We ran r²SCAN on PtIrF8 (C2) and found that its density is 7.03 g/cm³, its energy above competing phases is 0 meV/atom and its cohesive energy is 3.49 eV/atom. When cubic perovskite KOsO3 is calculated with PBE, the density is 7.67 g/cm³, the energy above competing phases is 58 meV/atom, the cohesive energy is 4.96 eV/atom and the states at Fermi level is 0.58 per eV per atom. Experiment gives FeS (phase not stated) a density of 4.8 g/cm³ (298 K) and a cohesive energy of 792 kJ/mol (heats of formation). When iron(II) sulfide (P42/mnm) is calculated with r²SCAN+rVV10, the density is 3.93 g/cm³, the energy above competing phases is 44 meV/atom, the cohesive energy is 4.49 eV/atom and the states at Fermi level is 0.71 per eV per atom. We ran r²SCAN on Na5Mn5P4N (P4/n) and found that its density is 3.23 g/cm³, its energy above competing phases is 34 meV/atom and its cohesive energy is 3.28 eV/atom. When BaAgCuTe2 (P3m1) is calculated with r²SCAN+rVV10, the density is 6.47 g/cm³, the energy above competing phases is 108 meV/atom and the cohesive energy is 3.70 eV/atom. We ran r²SCAN+U on Ni2V4O13 (C2/m) and found that its density is 3.35 g/cm³ and its energy above competing phases is 113 meV/atom. We ran r²SCAN on ScNi2CuZn2 (P6/mmm) and found that its density is 7.09 g/cm³, its cohesive energy is 3.66 eV/atom and its states at Fermi level is 0.45 per eV per atom. When Mn2O(SO4) (C2/m) is calculated with r²SCAN+U, the density is 3.32 g/cm³ and the energy above competing phases is 38 meV/atom.